Simulation summary

reaction Mo(C6H6)2* + O* → Mo(cyclo[CCHCHCHCHCH])(C6H6)* + OH* on Mo(110) precovered with 9.1 O per nm², in-plane cell area 1.75 nm² | optB88-vdW//rev-vdW-DF2 (remark: the same calculation in rev-vdW-DF2 missed its lab check on clean surfaces' barriers; the barrier may be far too high, as the path may not begin at the reactant's lowest pose; the clean surface's cell may differ in width) | transition-state destabilization relative to the clean surface, both energies referenced to the gas (positive = less stable): 1.03 eV